At the rev-vdW-DF2 level, gaseous Lu(C13H28N3)3 (C13H28N3 has SMILES CC(C)N=C([N-]C(C)C)N(C(C)C)C(C)C) (from the P21/c crystal, 4 f.u. per primitive cell, hypothetical, assumed isostructural with the Ce analogue) shows a dipole moment of 0.87 D and a mean Lu-N bond length of 2.323 Å.
According to ωB97M-V without VV10//ωB97X-D3(BJ), gaseous Te(NH2)(NHtBu) (name: amido(tert-butylamido)tellurium) has a dipole moment of 2.11 D.
At the ωB97X-D3(BJ) level, gaseous Co(Me-amd)(HCOO) (Me-amd: N,N'-dimethylacetamidinate) shows a dipole moment of 3.47 D.
According to ωB97X-D3(BJ), gaseous Ir(HCOO)Cl2 has a dipole moment of 3.21 D.